Computed values

| crystal | space group | case | method | remark | result |
|---|---|---|---|---|---|
| amorphous indium gallium oxide with an atomic In:Ga ratio of 3:1 | - | O atom (bonded to 3 In and 1 Ga; 3.00 Å from the defect) at interstitial H (charge -1; as a hydroxyl; nearest metals In at 2.3 Å, In at 2.4 Å, In at 2.7 Å, In at 2.9 Å and In at 2.9 Å) | LAK on r²SCAN geometries | such values missed their lab check; a learned potential made the glass; metals trap two of the electrons, and in HSE06 such forms are almost never as stable as charge +1 | quadrupole coupling C_Q of ¹⁷O -1.88 MHz |
| amorphous InGaZnO4 | - | O atom (bonded to 2 In, 1 Ga and 1 Zn; 2.52 Å from the defect) at an O vacancy holding one H (charge -1; as H on metal; the missing O was bonded to 1 In, 2 Ga and 1 Zn; nearest metals Ga at 1.5 Å, Zn at 1.7 Å, In at 2.4 Å, Ga at 2.5 Å and Ga at 2.9 Å) | r2SCAN meta-GGA | not checked against measurements; a learned potential made the glass; it may ionize in a larger cell; metals trap two of the electrons, and in HSE06 such forms are almost never as stable as charge +1; without the cell's charged background, about 0.2 eV higher per unit of positive charge; with the core hole its sign may differ | initial-state O 1s binding-energy shift (relative to its element's mean in the defect-free film) 0.09 eV; initial-state O 1s binding-energy shift (relative to the same atom without the defect) 0.29 eV |
| BiSbTe3 | No. 10 | antimony-site cadmium, an ordered alloy, with the pure elements as reservoirs | rev-vdW-DF2 with HSE06 band edges | an unsure finite-size correction; not checked against measurements | formation energy with Fermi level in mid gap -0.32 eV; most stable charge with Fermi level in mid gap -1 e |
| CoPtO2 | No. 166 | - | RPBE | not checked against measurements | Fermi surface area summed over both spins 13.5 Å⁻²; mean Fermi velocity 8.39 ×10⁵ m/s; density of states at the Fermi level 0.121 states/(eV atom) |